{"compound": "GeSiTa", "space_group": "P3212, #153", "method": "anisotropic Eliashberg theory in r²SCAN", "anisotropic Eliashberg T_c (r2SCAN) [K]": 4.7}
{"compound": "titanium aluminum germanide TiAlGe", "space_group": "Cmcm, #63", "method": "anisotropic Eliashberg theory in r²SCAN", "anisotropic Eliashberg T_c (r2SCAN) [K]": 0.0}
{"compound": "scandium bismuth selenide Sc3Bi2Se", "space_group": "Fddd, #70", "method": "anisotropic Eliashberg theory in r²SCAN", "anisotropic Eliashberg T_c (r2SCAN) [K]": 0.0}
{"compound": "COTi4", "space_group": "I-4m2, #119", "method": "anisotropic Eliashberg theory in r²SCAN", "anisotropic Eliashberg T_c (r2SCAN) [K]": 1.7}
{"compound": "intermetallic SrErZn4", "space_group": "P6/mmm, #191", "method": "anisotropic Eliashberg theory in r²SCAN", "anisotropic Eliashberg T_c (r2SCAN) [K]": 0.2}
{"compound": "zirconium zinc oxide Zr3ZnO", "space_group": "Cmcm, #63", "method": "anisotropic Eliashberg theory in r²SCAN", "anisotropic Eliashberg T_c (r2SCAN) [K]": 1.4}
{"compound": "platinum antimonide Pt7Sb", "space_group": "Fm-3m, #225", "method": "anisotropic Eliashberg theory in r²SCAN", "anisotropic Eliashberg T_c (r2SCAN) [K]": 2.1}
{"compound": "yttrium scandium germanide Y2ScGe2", "space_group": "P4/mbm, #127", "method": "anisotropic Eliashberg theory in r²SCAN", "anisotropic Eliashberg T_c (r2SCAN) [K]": 4.0}
{"compound": "CrB-type NbB", "space_group": "Cmcm", "method": "anisotropic Eliashberg theory in r²SCAN", "anisotropic Eliashberg T_c (r2SCAN) [K]": 0.0, "measured": "superconducting temperature 8.25 K (Bf)"}
{"compound": "Li2Cu7Zn3", "space_group": "Fmmm", "method": "anisotropic Eliashberg theory in r²SCAN", "anisotropic Eliashberg T_c (r2SCAN) [K]": 0.0}
{"compound": "B2La3N4", "space_group": "Immm, #71", "method": "anisotropic Eliashberg theory in r²SCAN", "anisotropic Eliashberg T_c (r2SCAN) [K]": 0.0}
{"compound": "YThAs2", "space_group": "R-3m", "method": "anisotropic Eliashberg theory in r²SCAN", "anisotropic Eliashberg T_c (r2SCAN) [K]": 0.0}
{"compound": "Zr2BeAs", "space_group": "P21/m", "method": "anisotropic Eliashberg theory in r²SCAN", "anisotropic Eliashberg T_c (r2SCAN) [K]": 0.0}
{"compound": "Ba2AuIn5", "space_group": "Cmcm", "method": "anisotropic Eliashberg theory in r²SCAN", "anisotropic Eliashberg T_c (r2SCAN) [K]": 0.2}
{"compound": "ordered Hf0.5Zr0.5N", "space_group": "P4/mmm, #123", "method": "anisotropic Eliashberg theory in r²SCAN", "anisotropic Eliashberg T_c (r2SCAN) [K]": 14.2}
{"compound": "intermetallic PmAl3", "space_group": "P63/mmc, #194", "method": "anisotropic Eliashberg theory in r²SCAN", "anisotropic Eliashberg T_c (r2SCAN) [K]": 0.0}
{"compound": "CHf2In MAX phase", "space_group": "P63/mmc, #194", "method": "anisotropic Eliashberg theory in r²SCAN", "anisotropic Eliashberg T_c (r2SCAN) [K]": 0.0}
{"compound": "hafnium zirconium oxide HfZr3O", "space_group": "Pm-3m, #221", "method": "anisotropic Eliashberg theory in r²SCAN", "anisotropic Eliashberg T_c (r2SCAN) [K]": 0.6}
{"compound": "AsIn2S", "space_group": "P4/mmm, #123", "method": "anisotropic Eliashberg theory in r²SCAN", "anisotropic Eliashberg T_c (r2SCAN) [K]": 1.1}
{"compound": "yttrium mercury telluride Y3HgTe2", "space_group": "Immm, #71", "method": "anisotropic Eliashberg theory in r²SCAN", "anisotropic Eliashberg T_c (r2SCAN) [K]": 0.0}
{"compound": "NdThSb2", "space_group": "I41/amd", "method": "anisotropic Eliashberg theory in r²SCAN", "anisotropic Eliashberg T_c (r2SCAN) [K]": 0.0}
{"compound": "intermetallic ScHf3", "space_group": "P63/mmc, #194", "method": "anisotropic Eliashberg theory in r²SCAN", "anisotropic Eliashberg T_c (r2SCAN) [K]": 0.1}
{"compound": "scandium platinum silicide ScPt2Si", "space_group": "Cmcm, #63", "method": "anisotropic Eliashberg theory in r²SCAN", "anisotropic Eliashberg T_c (r2SCAN) [K]": 0.2}
{"compound": "ordered Hf0.5Zr2.5Zn2", "space_group": "P4/mmm, #123", "method": "anisotropic Eliashberg theory in r²SCAN", "anisotropic Eliashberg T_c (r2SCAN) [K]": 3.8}